First-principles data

According to a fit to the RPA's screening (on r2SCAN's bands), cubic Na2O4W has a screening wavenumber of 1.37 Å⁻¹. At the a fit to the RPA's screening (on r2SCAN's bands) level, stannite Cu2CdSiTe4 (I-42m) shows a screening wavenumber of 1.18 Å⁻¹. According to a fit to the RPA's screening (on r2SCAN's bands), rhombohedral F6GaLiRb2 (R-3m) has a screening wavenumber of 1.45 Å⁻¹. According to a fit to the RPA's screening (on r2SCAN's bands), tetragonal Al2MgN4Si (I-42m) has a screening wavenumber of 1.40 Å⁻¹. According to a fit to the RPA's screening (on r2SCAN's bands), orthorhombic AlCdSbSe (I212121) has a screening wavenumber of 1.14 Å⁻¹. According to a fit to the RPA's screening (on r2SCAN's bands), monoclinic BaGe7N10 (Pc) has a screening wavenumber of 1.33 Å⁻¹. At the a fit to the RPA's screening (on r2SCAN's bands) level, monoclinic O3W (P21/c) shows a screening wavenumber of 1.33 Å⁻¹. At the a fit to the RPA's screening (on r2SCAN's bands) level, orthorhombic Cs2Mg3Te4 (Ibam) shows a screening wavenumber of 1.11 Å⁻¹.